First-principles data

Ga2CuAuTe4 (space group I-42m) by WC (remark: doubtful: it includes the strain energy of another functional's geometry) -> E_form -0.17 eV atom⁻¹
ZnNiRhSc (space group F-43m) by HSEsol -> atomic volume 13.8 Å³ per atom
ordered In0.4Ga0.6N (space group I-4m2) by GFN1-xTB (tight binding) -> shear modulus (VRH average) 42.03 GPa, isotropic Young's modulus in the Voigt–Reuss–Hill (VRH) scheme 109.1 GPa, elastic stiffness constant C11 154.9 GPa, elastic stiffness constant C12 44.56 GPa, elastic stiffness constant C13 71.25 GPa, elastic stiffness constant C33 125.7 GPa
ordered MgS0.5Te0.5 (space group P3m1), at a pressure of 4 GPa by DFT-r2SCAN -> computed energy gap 2.25 eV
Cd5S3Te2 (space group I-4m2), -0.75% uniaxial strain along [001] by Stillinger-Weber (force field) -> atomic volume 28.1 Å³ per atom
ordered W0.5Mo0.5S1.5Se0.5 (space group P3m1) by GFN1-xTB (tight binding) (remark: doubtful: it relaxed to a cell whose proportions differ from the given one's by over 8%) -> lowest q = 0 optical phonon frequency ν_opt (minus sign if imaginary) 23.62 cm⁻¹
Ga2AgZr (space group P4/mmm), +3% (001) biaxial strain by DFT (LDA) -> N(E) within ~0.2 eV of EF 0.359 states/eV per atom, ⟨vF⟩ 6.489 10⁵ m/s, half-trace of the in-plane stress tensor (compression negative) 4.838 GPa
Zn5CaS4Te2 (space group P3m1) by DFT-r2SCAN -> mass density 4.334 g/cm^3, average distance from each atom to its closest neighbor 2.429 Å, unit cell dimension a 4.010 Å, cell length c 20.64 Å, Ca-site bond length averaged over the 4 nearest neighbours 2.940 Å
tetragonal NbYO4 by AM05 (remark: doubtful: it includes the strain energy of another functional's geometry) -> E_form -3.15 eV atom⁻¹
RhPtMo6 (space group Pm-3) by DFT-r2SCAN -> N(E) within ~0.2 eV of EF 1.181 states/eV per atom
CuGaW2O6 (space group R3), -0.8% biaxial strain in the (0001) plane by MS0 -> N(E) within ~0.2 eV of EF 0.500 states/eV per atom
TiHfSi (space group P-62m) by DFT-PBEsol (remark: without LO-TO splitting) -> maximum zone-center phonon frequency (no LO-TO splitting) 444 cm⁻¹